First-principles data

Compound & Symmetry & Functional & Volume per atom [Å3/atom] \\
\hline
La3YTa2Nb2O16 & C2 & PBEsol & 13 \\
monoclinic ZrSiN$_{2}$O & Cc, monoclinic & PBE & 16 \\